1. hydroxylated α-Al2O3(0001), with 15.3 bridging OH per nm², band of the O-H stretch of OH bonded to two Al (one mode per cell) at the reacting site after the step O-H* + O-MoF5* → (O)2MoF4* + HF (earlier: MoF6 binds at O-H and loses F as HF), 1.4 nm² cell: PBEsol (remark: not checked against measurements; the product may have lower forms) infrared intensity (per cell, field normal to the surface) 16 km/mol
2. the aqueous equilibrium [Ce(H2O)8]³⁺ + HPO4²⁻ ⇌ [Ce(HPO4)(H2O)8]⁺, ligand, in any protonation state: phosphate: ωB97M-V/C-PCM//B3LYP-D4 with no outer waters (remark: the same calculation in ωB97M-V/SMD missed its lab check) log10 of the binding constant at 25 °C 28.9
3. S substituting for Si at the Σ5 (310)[001] symmetric tilt grain boundary in fluorite NiSi2, area per solute atom of 0.92 nm²: PBEsol (remark: not checked against measurements; the fracture surfaces are metastable; the cut leaves faces that lie above the crystal's plain ones) Rice-Wang change in the work of separation per solute atom (negative if embrittling) (solute at its most stable site on either fracture surface) -1.53 eV
4. amorphous InGaZnO_x (In/Ga/Zn molar ratio 1/4/1), Ga atom (neighbours O at 1.93, 1.97, 1.98, 2.02 and 2.34 Å; H at 1.62 Å; nearest metal Ga at 2.83 Å; 1.62 Å from the defect) at interstitial H (charge -1; as H on metal; nearest metals Ga at 1.6 Å, Ga at 2.2 Å, Ga at 3.2 Å, Ga at 3.3 Å and In at 3.4 Å): HSE06 ΔSCF on r2SCAN geometries (remark: not checked against measurements; a learned potential made the glass; usually not the lowest form at this charge; includes a lasting rearrangement of the glass; without the cell's charged background, about 0.2 eV higher per unit of positive charge) core-level Ga 2p binding-energy shift (relative to its element's mean in the defect-free film) -0.73 eV
5. diamond cubic silicon (Fd-3m), tin-nitrogen pair (Sn_Si–N_i), global-minimum configuration found for each charge state: HSE06 change in formation energy at a hydrostatic volume change of -1.5% (charge -1, Fermi level at the valence band top) 123 meV, change in formation energy at a hydrostatic volume change of +1.5% (charge -1, Fermi level at the valence band top) -122 meV, change in formation energy at -2% biaxial strain in the (001) plane in the most favourable orientation (charge -1, Fermi level at the valence band top) -289 meV, change in formation energy at -1% strain under uniaxial stress along [110] in the most favourable orientation (charge -1, Fermi level at the valence band top) -180 meV, change in formation energy at +1% strain under uniaxial stress along [110] in the most favourable orientation (charge -1, Fermi level at the valence band top) -161 meV
6. zinc-blende GaSb (F-43m), P on Ga's site, with the pure elements as reservoirs: rev-vdW-DF2 with HSE06 band edges (remark: an unsure finite-size correction; not checked against measurements) formation energy with Fermi level in mid gap 1.85 eV, most stable charge with Fermi level in mid gap 0.00 e
7. gaseous SiMe(NMe2)2, name: bis(dimethylamido)(methyl)silicon: ωB97M-V//ωB97X-D3(BJ) Si 3p share of the extra electron's orbital in the relaxed anion 47 %, Si 3s share of the extra electron's orbital in the relaxed anion 18 %, N 2p share of the extra electron's orbital in the relaxed anion 16 %, H 1s share of the extra electron's orbital in the relaxed anion 6 %, C 2p share of the extra electron's orbital in the relaxed anion 6 %, root-mean-square radius of the extra electron's orbital in the relaxed anion 2.0 Å
8. Cl⁻ formation from gaseous ReO2Cl by electron-induced ion-pair dissociation, leaving ReO2⁺: CCSD(T)//ωB97X-D3(BJ) (remark: not checked against measurements; some of this molecule's thresholds have a large triples correction; a ground state's spin is unsure) thermochemical threshold energy at 0 K 10.43 eV
9. reactant complex of the gas-phase abstraction Ir(acac)(CO)2 + Cl → Ir(CH3C(O)CHC(CH2)O)(CO)2 + HCl, doublet; acac: acetylacetonate: r2SCAN-D4//ωB97X-D3(BJ) (remark: not checked against measurements) enthalpy at 298 K relative to the separated reactants -170.8 kJ/mol
10. In2Ni3S2 shandite, DFT-r2SCAN optimised crystal structure: r2SCAN + SOC + Boltzmann transport with a constant relaxation time (remark: the same calculation in r2SCAN missed its lab check on Hall coefficients for a constant mean free path; so anisotropic that a polycrystal's value can lie far from the mean) ordinary weak-field Hall coefficient at 295 K (negative if electron-like) (field along a) -2.94 ×10⁻¹⁰ m³/C, ordinary weak-field Hall coefficient at 295 K (negative if electron-like) (field along c) 1.43 ×10⁻¹⁰ m³/C, ordinary weak-field Hall coefficient at 295 K (negative if electron-like) (averaged over directions) -1.48 ×10⁻¹⁰ m³/C
11. polar orthorhombic (Pca21) ZrO2 with Ti on 6.25% of the cation sites, (001) layer under equibiaxial strain of -2%, one Zr30Ti2O64 special quasi-random cell, domain-wall-free switching through Pbcm with oxygen displaced across the cation layers: r2SCAN+rVV10 (remark: this method missed its lab check; real films switch at far lower fields) intrinsic coercive field from the path's steepest slope (forward) 13.0 MV/cm, intrinsic coercive field from the path's steepest slope (backward) 12.9 MV/cm
12. amorphous InGaZnO_x (In/Ga/Zn molar ratio 4/2/3), O atom (bonded to 1 In, 1 Ga and 2 Zn; 3.53 Å from the defect) at an O vacancy (charge 0; the missing O was bonded to 2 In and 2 Ga; nearest metals Ga at 1.5 Å, Ga at 1.9 Å, In at 2.4 Å, In at 2.5 Å and Zn at 3.5 Å): r²SCAN (remark: not checked against measurements; a learned potential made the glass; it may ionize in a larger cell; with the core hole its sign may differ) initial-state O 1s binding-energy shift (relative to its element's mean in the defect-free film) -0.09 eV, initial-state O 1s binding-energy shift (relative to the same atom without the defect) 0.04 eV